{"compound": "B₂Cr₃V", "space_group": "No. 42", "method": "PBEsol", "remark": "doubtful: the cell and its end members may not have kept one structure", "ΔH_mix relative to Cr₂B (I4/mcm) and V₂B (I4/mcm) [meV/atom]": -2.859}
{"compound": "VCrB", "space_group": "Ima2", "method": "HSE06", "remark": "doubtful: the cell and its end members may not have kept one structure", "ΔH_mix relative to Cr₂B (I4/mcm) and V₂B (I4/mcm) [meV/atom]": -23.25}